Computed values

According to PET-OMat-S+D3(BJ) (machine-learned potential), SbAlCl6 (space group C2/m) (remark: without LO-TO splitting) has a top zone-centre optical mode of 557 cm^-1.